Computed values

Within transition-state theory on optB88-vdW//r2SCAN+rVV10 (no better than guessing on published processes), the initial uptake of dicarbonyl(cyclopentadienyl)cobalt with no inhibitor on uncovered TiN(100) compared with amorphous SiO2 having an OH density of 4.1 nm⁻² (gas-phase precursor at a pressure of 10 Pa) (remark: r2SCAN+rVV10 missed its lab check on sticking probabilities; first steps on ideal surfaces, not a film's selectivity; one patch of a glass that a learned potential made; the limits are for a further step that takes 1 s or no time; the slab has a lower form; this approach missed its lab check on selectivity; uptake on SiO2 may be too low; uptake on TiN(100) may be too high) is found to have a lower limit of the base-10 logarithm of the rate of uptake on TiN(100) relative to that on SiO2 at 350 °C of 2.1 and an upper limit of the common logarithm of the ratio of the uptake rate on the (100) surface of TiN to that on SiO2 at 350 °C of 11.0.